Calculated properties

Formula & System & Theory & Remark & log10(k_rev/s⁻¹) at 300 °C, per site at unit coverages \\
\hline
HCOOH* → COOH* + H* on Ru(10-15) with 2.2 trimethylenemethane units per nm² preadsorbed & 1.35 nm² cell, tmm: trimethylenemethane & harmonic transition-state theory on rev-vdW-DF2 & this method missed its lab check on clean surfaces' barriers; the layer rearranges into a lower form than its reference; the layer has a lower arrangement that the search missed; the barrier may be too high, as the path starts above the reactants' lowest state; counts from the reactant's rearranged layer; the top may be too high, as its layer is in a higher form than the reactant's; the search may have missed a lower arrangement of the layer & 3.2 \\